Computed values

bare (001) surface of monoclinic ZrO2, surface Zr atom (bonded to 6 O, and to Cl of the adsorbate; 1.1 Å below the adsorbate-free surface's top heavy atom) beside reacted SiMe3Cl (split into C3H9Si (on O) and Cl (on Zr)), at a coverage of 0.93/nm² | r2SCAN ΔSCF on r2SCAN+rVV10 geometries (remark: its lab check passed, but had no case like this; the surface is metastable, as it has a lower form; other products may be lower; less sure for a transition metal in a compound) | core-level Zr 3d5/2 binding-energy shift (relative to the substrate's own line): -0.13 eV | initial-state part of the Zr 3d5/2 shift (relative to the substrate's own line): -0.19 eV | final-state (screening) part of the Zr 3d5/2 shift (relative to the substrate's own line): 0.06 eV
amorphous Al2O3 with 7.2 OH per nm², Zr atom (in C8H25N4Zr; bonded to 4 N, and to 2 O of the surface) of reacted Zr(NMe2)4 (turned into C8H25N4Zr (with H from the slab, on O)), coverage 0.45 per nm² | r2SCAN ΔSCF on r2SCAN+rVV10 geometries (remark: not checked against measurements; one small patch, and a learned potential made the glass; the surface is metastable, as it has a lower form; other products may be lower; less sure for a transition metal in a compound) | core-level Zr 3d5/2 binding-energy shift (relative to Zr bonded to 4 N in gaseous Zr(NMe2)4): 0.15 eV | initial-state part of the Zr 3d5/2 shift (relative to Zr bonded to 4 N in gaseous Zr(NMe2)4): 0.71 eV | final-state (screening) part of the Zr 3d5/2 shift (relative to Zr bonded to 4 N in gaseous Zr(NMe2)4): -0.56 eV
clean GaAs(110), Zr atom (bonded to 4 N, and to As of the surface) of intact adsorbed Zr(NMe2)4, at a coverage of 0.74/nm² | PBEsol ΔSCF on r2SCAN+rVV10 geometries (remark: not checked against measurements; less sure, as electrons probably drifted into a level that the hole pulls down; less sure for a transition metal in a compound) | core-level Zr 3d5/2 binding-energy shift (relative to Zr bonded to 4 N in gaseous Zr(NMe2)4): 0.61 eV
β-phase Si3N4(0001) with F and NH densities of 6.0 and 6.0 per nm², Zr atom (in C6H18N3Zr; bonded to 3 N, and to F of the surface) of reacted Zr(NMe2)4 (split into C6H18FN3Zr (with F from the slab, with no bond to the surface) and C2H6N (on Si)), at a coverage of 0.67/nm² | r2SCAN ΔSCF on r2SCAN+rVV10 geometries (remark: not checked against measurements; other products may be lower; less sure for a transition metal in a compound) | core-level Zr 3d5/2 binding-energy shift (relative to Zr bonded to 4 N in gaseous Zr(NMe2)4): 0.81 eV | initial-state part of the Zr 3d5/2 shift (relative to Zr bonded to 4 N in gaseous Zr(NMe2)4): 1.31 eV | final-state (screening) part of the Zr 3d5/2 shift (relative to Zr bonded to 4 N in gaseous Zr(NMe2)4): -0.50 eV
α-cristobalite SiO2(101) with 4.9 F per nm², Zr atom (bonded to 4 N, and to F of the surface) of intact adsorbed Zr(NMe2)4, coverage 0.61 per nm² | HSE06 ΔSCF on r2SCAN+rVV10 geometries (remark: not checked against measurements; at best metastable, as a reacted form is lower; less sure for a transition metal in a compound) | core-level Zr 3d5/2 binding-energy shift (relative to Zr bonded to 4 N in gaseous Zr(NMe2)4): 1.22 eV
pristine p(2×2)-reconstructed Ge(100) with buckled dimers, Zr atom (bonded to 4 N, and to 2 Ge of the surface) of intact adsorbed Zr(NMe2)4, at a coverage of 0.78/nm² | HSE06 ΔSCF on r2SCAN+rVV10 geometries (remark: not checked against measurements; less sure, as electrons probably drifted into a level that the hole pulls down; less sure for a transition metal in a compound) | core-level Zr 3d5/2 binding-energy shift (relative to Zr bonded to 4 N in gaseous Zr(NMe2)4): 0.51 eV